* GeSe2 glass, reaction Se-Se + HBr → Se-Br + H-Se of one molecule with one Se-Se bond, at one 2.41 Å bond picked for a low transition state, with the attacked Se bonded to 1 Ge and 1 Se, and the leaving Se to 1 Ge and 1 Se at an angle of 86° to the bond: PBE0-D3(BJ) on r²SCAN+rVV10 geometries (remark: barely checked against measurements; a learned potential made the glass; probably about 0.2 eV too low, to judge by coupled cluster on molecules) ETS (vs. free gas + empty glass) 0.70 eV, activation barrier ΔE‡ referenced to the molecule's most stable precursor state at the bond 1.10 eV
* Si30C10O55H30 supercell representing OSG (SiCOH) with 1 terminal methyl per 3 Si, reaction Si-CH3 + H2S → Si-SH + CH4 of one molecule with one Si-CH3 bond, minimum from a search over such bonds: r²SCAN on r²SCAN+rVV10 geometries (remark: barely checked against measurements; the glass is a bond-switching model; probably about 0.2 eV too low, to judge by coupled cluster on molecules) ETS (vs. free gas + empty glass) 2.24 eV
* amorphous GeS2, reaction Ge-S + H2 → Ge-H + H-S of one molecule with one Ge-S bond, lowest found in a search over such bonds: PBE0-D3(BJ) on r²SCAN+rVV10 geometries (remark: barely checked against measurements; a learned potential made the glass; probably about 0.2 eV too low, to judge by coupled cluster on molecules; a higher saddle may lie on the way) ETS (vs. free gas + empty glass) 0.56 eV
* amorphous As2Se3, reaction Se-Se + HF → Se-F + H-Se of one molecule with one Se-Se bond, mean over 3 typical bonds: PBE0-D3(BJ) on r²SCAN+rVV10 geometries (remark: barely checked against measurements; a learned potential made the glass; probably about 0.2 eV too low, to judge by coupled cluster on molecules; many such bonds gave no path; at some sites the attacked bond doesn't fully break) ETS (vs. free gas + empty glass) 2.04 eV, activation barrier ΔE‡ referenced to the molecule's most stable precursor state at the bond 2.34 eV
* OSG network (SiCOH) of composition Si32C16O48H32 whose bridging units are 25% CH2, reaction Si-C + CH3OH → Si-OCH3 + H-C of one molecule with one Si-C bond, one site picked for a low-lying TS, d(Si–C) = 1.86 Å, attacked Si bound to 3 O + 1 C, leaving C to 2 H + 2 Si, ∠Si–C–X = 110°, 110°, 112°: r²SCAN+rVV10 (remark: barely checked against measurements; the glass is a bond-switching model; probably about 0.2 eV too low, to judge by coupled cluster on molecules) ETS (vs. free gas + empty glass) 1.23 eV, activation barrier ΔE‡ referenced to the molecule's most stable precursor state at the bond 1.75 eV
* La2Si2O7 glass, reaction Si-O + HF → Si-F + H-O of one molecule with one Si-O bond, minimum from a search over such bonds: r²SCAN on r²SCAN+rVV10 geometries (remark: barely checked against measurements; a learned potential made the glass; probably about 0.2 eV too low, to judge by coupled cluster on molecules; the search is unsure in glasses with a metal; the molecule may have easier ways to react; the attacked bond doesn't fully break) ETS (vs. free gas + empty glass) -0.43 eV
* SiO2 (amorphous, ordinary density, from bond switching), reaction Si-O + HBr → Si-Br + H-O of one molecule with one Si-O bond, one bond selected for low ETS, r = 1.62 Å, CN(attacked Si) = 4 O, CN(leaving O) = 2 Si, θ(Si–O–Si) = 122°: PBE0-D3(BJ) on r²SCAN+rVV10 geometries (remark: barely checked against measurements; the glass is a bond-switching model; probably about 0.2 eV too low, to judge by coupled cluster on molecules; the attacked bond doesn't fully break) ETS (vs. free gas + empty glass) 0.59 eV, activation barrier ΔE‡ referenced to the molecule's most stable precursor state at the bond 0.45 eV